Formula, Space group, experimental value, Functional, Result
orthorhombic NaTaO3 (012) surface, Pnma, -, DFT-r2SCAN, surface energy per unit area 1.28 J/m²
SrZnSnSe4, Fdd2, SrZnSnSe4 (orthorhombic): band gap = 2.14 eV, DFT-HSE06, calculated bandgap 2.71 eV
tetragonal Sr2FeMoO6, I4/m, -, r²SCAN+U, formation energy from the elements -2.55 eV/atom
Hf2TiN, C2221, -, DFT-r2SCAN, net magnetization 0.00 μ_B/atom